[r2SCAN] CMoN2Nb2 in Pmm2: formation energy = -0.9 eV/atom
[r²SCAN+rVV10] Cu3Ag17 in P1: formation energy = 0.1 eV/atom
[HSE06] CdCuGeO4 in Imma: formation energy = -1.3 eV/atom
[HSE06] Al2GaLiN2O2 in Pmc21: formation energy = -1.8 eV/atom
[r2SCAN] α-strontium metatantalate: formation energy = -3.3 eV/atom
[r²SCANh] ZnUO4 (zinc uranate) in Cmmm: formation energy = -2.8 eV/atom
[r²SCAN+rVV10] Li3GaGeSe5 in Cc: formation energy = -0.9 eV/atom
[r2SCAN] CsN36Nb5Si18W4 in Cm: formation energy = -1.2 eV/atom
[r2SCAN] magnesium titanium oxide (Mg4TiO5) in I4/mmm: formation energy = -2.8 eV/atom
[revTPSS] intermetallic Y4Rh3 in I-43d: formation energy = -0.6 eV/atom
[r2SCAN] sodium aluminum oxide (Na9Al7O14) in P-3m1: formation energy = -2.6 eV/atom
[r2SCAN] NiTe2 (nickel ditelluride) in P63/mmc: formation energy = -0.2 eV/atom [lab value: NiTe2 (P-3m1): formation enthalpy -21 kcal/mol (298 K)]
[r2SCAN] titanium bismuth arsenide (Ti2BiAs) in P63/mmc: formation energy = -0.7 eV/atom
[r2SCAN] scandium magnesium carbide (Sc2MgC) in P63/mmc: formation energy = -0.4 eV/atom
[r²SCAN+rVV10] barium nickel oxide (BaNiO2) in Cmcm: formation energy = -2.1 eV/atom
[r2SCAN] intermetallic W5Ni2Rh2Ir7 in Pm: formation energy = -0.3 eV/atom
[r2SCAN] strontium bismuth oxide (SrBi2O4) in I4/mmm: formation energy = -1.8 eV/atom
[r2SCAN] AlF19H20Mg3O21Zn16 in P1: formation energy = -2.0 eV/atom
[r2SCAN] LiNbO2 (lithium niobite) in P-6m2: formation energy = -2.6 eV/atom
[r2SCAN] lithium magnesium gallium telluride (Li2Mg5Ga4Te12) in I-4: formation energy = -0.8 eV/atom
[r²SCAN+rVV10] Ge2In2S5 in P-3m1: formation energy = -0.5 eV/atom
[r2SCAN] LaFeSi2 in Cmcm: formation energy = -0.6 eV/atom
[r²SCAN+rVV10] CaLiMg3N4Y in P3m1: formation energy = -1.1 eV/atom
[PBEsol] O16TeTi7 in Cm: formation energy = -2.8 eV/atom
[r²SCAN+rVV10] Cd3SSeTe in P63mc: formation energy = -0.6 eV/atom
[HSE06] rock-salt barium telluride in Fm-3m: formation energy = -2.1 eV/atom [lab value: formation enthalpy -269.6 kJ/mol]
[r2SCAN] Mn2TiGe in Fm-3m: formation energy = -0.3 eV/atom
[r2SCAN] GaVO4 in Cmcm: formation energy = -2.3 eV/atom
[LDA] CoRhGe2 in Pmn21: formation energy = -0.4 eV/atom
[r²SCAN+rVV10] AlCuSe5Si2Te in P2: formation energy = -0.5 eV/atom
[r2SCAN] O9Si2Sr3Zr in P21/c: formation energy = -3.4 eV/atom
[r²SCAN+U] zinc gallium molybdenum oxide (Zn2GaMo3O8) in P43212: formation energy = -1.9 eV/atom